Calculated properties

Sc adatom on a free-standing 1H-MoTe₂ monolayer with a V_Te2 column vacancy (top and bottom Te of the same column missing); r²SCAN+rVV10 (remark: this method missed its lab check); energy relative to the free atom (at the transition state for passing through) -3.77 eV; energy relative to bulk Sc (at the transition state for passing through) 0.42 eV; energy relative to an adatom on the pristine sheet (at the transition state for passing through) -1.92 eV
one N atom on isolated single-sheet h-BN with a divacancy defect; rev-vdW-DF2 on r²SCAN+rVV10 geometries (remark: r2SCAN+rVV10 missed the one such barrier measured; bonds of the sheet break open; the top is no saddle, but the path's highest minimum; changing places with one of the sheet's atoms may be far easier; partly strain, at r2SCAN+rVV10's lattice constant); energy relative to the free atom (at the transition state for passing through) -6.29 eV; energy relative to ½ N2 (at the transition state for passing through) -1.17 eV; energy relative to an adatom on the pristine sheet (at the transition state for passing through) -5.77 eV
isolated Si atom on free-standing pristine single-layer 1H-WSe₂; HSE06-D3(BJ) on r²SCAN+rVV10 geometries (remark: r2SCAN+rVV10 missed the one such barrier measured; bonds of the sheet break open; new bonds form within the sheet; partly strain, at r2SCAN+rVV10's lattice constant); energy relative to the free atom (at the transition state for passing through) -0.20 eV
Re single atom on free-standing 1L h-BN with a four-atom vacancy cluster (one N plus three neighbours) terminated by 6 H, one per rim atom; r²SCAN+rVV10 (remark: this method missed its lab check); energy relative to the free atom (at the transition state for passing through) 1.04 eV; energy relative to bulk Re (at the transition state for passing through) 9.00 eV; energy relative to an adatom on the pristine sheet (at the transition state for passing through) 1.26 eV
one Zr atom on free-standing monolayer 1H-WS2 with two neighbouring empty S columns; HSE06+rVV10 on r²SCAN+rVV10 geometries (remark: the same calculation in r2SCAN+rVV10 missed its lab check); energy relative to the free atom (at the transition state for passing through) -3.48 eV; energy relative to an adatom on the pristine sheet (at the transition state for passing through) -1.14 eV
one Sc atom on free-standing graphene with a six-atom hole (one ring) whose 6 rim atoms each carry one F; r²SCAN+rVV10 (remark: this method missed its lab check); energy relative to the free atom (at the transition state for passing through) -1.96 eV; energy relative to bulk Sc (at the transition state for passing through) 2.24 eV; energy relative to an adatom on the pristine sheet (at the transition state for passing through) -0.40 eV
one O atom on free-standing graphene with a six-atom hole (one ring); r²SCAN+rVV10 (remark: not checked against measurements; roughly relaxed, and needn't be a minimum or a saddle); energy relative to the free atom (held at the neck of the widest channel) -0.48 eV
lone scandium atom on a free-standing one-layer 1T-PtS₂ membrane with one missing S atom in the top face; RPBE on r²SCAN+rVV10 geometries (remark: the same calculation in r2SCAN+rVV10 missed its lab check); energy relative to the free atom (at the transition state for passing through) -3.17 eV; energy relative to an adatom on the pristine sheet (at the transition state for passing through) 0.48 eV